Computed values

Q: What does DFT-r2SCAN give for CGa$_3$N$_3$Si [Pm, No. 6]?
A: The root-mean-square displacement of Ga along one axis at 298 K is 0.056 angstrom, the root-mean-square displacement of Si along one axis at 298 K is 0.051 angstrom, the root-mean-square displacement of C along one axis at 298 K is 0.058 angstrom and the root-mean-square displacement of N along one axis at 298 K is 0.059 angstrom.

Q: What does DFT-r2SCAN give for the 189Os Mössbauer spectrum of FeO$_8$OsSr$_4$ [Cmmm, No. 65]?
A: The Os Mössbauer quadrupole coupling constant e²qQ is 4.40 mm/s, the Os-site V$_{zz}$ is 6.17 ×10²¹ V/m² and the quadrupole asymmetry parameter for osmium is 0.14.

Q: What does DFT-r2SCAN give for Ga$_5$Sr$_6$ [Immm, No. 71]?
A: The universal anisotropy index A^U is 0.43.

Q: What does DFT-r2SCAN give for pyrochlore Cd$_2$O$_7$Ru$_2$?
A: The slowest magnon speed is 25 km s⁻¹.